Calculated properties

At the r2SCAN+rVV10 level, the reaction N-H* + MoCl5 → N-MoCl4* + HCl at a full inhibitor layer of HCOOH (bound by HCOOH + NH2* → CHO2* + NH3; 4.3 per nm²), less one molecule per cell, on a-Si$_3$N$_4$ with an areal density of 4.3 per nm² for NH$_2$ and 4.3 per nm² for NH (lateral cell area: 1.16 nm²) (remark: one patch of a glass that a learned potential made; the slab has a lower form) shows a Bader charge of the reacting N atom at the transition state of -1.88 e, a Bader charge of the reacting H atom at the transition state of 0.41 e, a Bader charge of the reacting Mo atom at the transition state of 2.08 e and a Bader charge of the reacting Cl atom at the transition state of -0.49 e.